Simulation summary

Cu$_{2}$NaO$_{2}$ in Pnma
functional: r2SCAN+rVV10
heat of formation: -1.02 eV atom⁻¹

Th2OCl in P4/nmm
functional: r2SCAN+rVV10
heat of formation: -2.07 eV atom⁻¹